DFT results

Al8PAs3Sb4 [C2] by DFT (PBEsol) -> formation energy from the elements -0.27 eV atom⁻¹
tetragonal Pb4SSe2Te [P4/mmm] by DFT (PBEsol) -> formation energy from the elements -0.47 eV atom⁻¹
rhombohedral Al2Ga2N3Sb [R3m] by MS-B86bl -> formation energy from the elements -0.43 eV atom⁻¹
rhombohedral CdCl6Si [R-3] by HSE06 hybrid DFT -> formation energy from the elements -1.01 eV atom⁻¹
monoclinic GeSn3W2 [Cm] by DFT (PBEsol) -> formation energy from the elements 0.27 eV atom⁻¹
Ta3Nb4C2N5 [R3m] by DFT (PBEsol) -> formation energy from the elements -1.04 eV atom⁻¹
rhombohedral As3B4InN2 [R3m] by r²SCAN+rVV10 -> formation energy from the elements 0.06 eV atom⁻¹
CeTi2B2 [I4/mmm] by MACE-MPA-0 (machine-learned potential) -> formation energy from the elements -0.32 eV atom⁻¹
rhombohedral AsCuGeSe [R3m] by MACE-MPA-0 (machine-learned potential) -> formation energy from the elements -0.19 eV atom⁻¹
Ag10Au2AlIn3 [Pmmm] by DFT (PBEsol) -> formation energy from the elements -0.09 eV atom⁻¹
La6GeAs2 [Amm2] by DFT (PBEsol) (remark: doubtful: it relaxed to a cell whose proportions differ from the given one's by over 8%) -> formation energy from the elements -0.89 eV atom⁻¹
hexagonal F6HgMo [P63/mmc] by TM (remark: doubtful: it includes the strain energy of another functional's geometry) -> formation energy from the elements -2.10 eV atom⁻¹
Sr3N2 [P-3m1] by PET-OMat-S (machine-learned potential) -> formation energy from the elements -0.52 eV atom⁻¹; vs expt.: Sr3N2 (phase not stated): formation enthalpy = -385.93 kJ/mol, or -0.79998 eV/atom (298 K)
rhombohedral AgHg2Mg4Rh [R-3m] by r2SCAN meta-GGA -> formation energy from the elements -0.29 eV atom⁻¹
Ir2CdGa [Fm-3m] by r2SCAN meta-GGA -> formation energy from the elements -0.06 eV atom⁻¹
Nb3Al2Mo4 [P-3m1] by HSE06 hybrid DFT -> formation energy from the elements -0.13 eV atom⁻¹
cubic Cu4F3H [Pm-3m] by PET-MAD-S 1.6 (machine-learned potential) -> formation energy from the elements -0.58 eV atom⁻¹
tetragonal GeNi2Pt [I-4m2] by DFT (PBEsol) -> formation energy from the elements -0.30 eV atom⁻¹
tetragonal HfN2W3 [P4mm] by RPA@r²SCAN -> formation energy from the elements -0.59 eV atom⁻¹
Zr2IrCo3Si4 [P-4m2] by DFT (PBEsol) -> formation energy from the elements -0.90 eV atom⁻¹
monoclinic NiPdPt2Si4 [Pm] by r2SCAN meta-GGA -> formation energy from the elements -0.59 eV atom⁻¹
BaSrHgGe [F-43m] by DFT (PBEsol) -> formation energy from the elements -0.57 eV atom⁻¹
Cs3Na3Bi2 [P3m1] by r²SCAN-L (remark: doubtful: it includes the strain energy of another functional's geometry) -> formation energy from the elements -0.44 eV atom⁻¹
CdPb7Te8 [R3m] by MACE-MPA-0 (machine-learned potential) -> formation energy from the elements -0.28 eV atom⁻¹
rhombohedral As4Ga3In5N4 [R3m] by PET-MAD-S 1.6 (machine-learned potential) -> formation energy from the elements -0.07 eV atom⁻¹
monoclinic Se6SrW2 [C2/m] by r²SCAN-L -> formation energy from the elements -0.69 eV atom⁻¹
tetragonal CaCd3O6Sn2 [P4mm] by r²SCAN+D3(BJ) -> formation energy from the elements -1.37 eV atom⁻¹
monoclinic zinc pyrophosphate [P21/c] by optB88-vdW (remark: doubtful: it includes the strain energy of another functional's geometry) -> formation energy from the elements -2.13 eV atom⁻¹; vs expt.: Zn2P2O7 (C2/c): formation enthalpy = -600 kcal/mol (single crystal, 298.15 K)
monoclinic As3PRh4V4 [Pm] by r²SCAN+rVV10 (remark: doubtful: it includes the strain energy of another functional's geometry) -> formation energy from the elements -0.65 eV atom⁻¹
cubic perovskite CsCdF3 [Pm-3m] by HSE06 hybrid DFT -> formation energy from the elements -2.57 eV atom⁻¹
cubic Ba2InO6W [Fm-3m] by optPBE-vdW -> formation energy from the elements -2.56 eV atom⁻¹
rhombohedral AsBi4GaIn4 [R3m] by rMS-RPBEl (remark: doubtful: it includes the strain energy of another functional's geometry) -> formation energy from the elements 0.02 eV atom⁻¹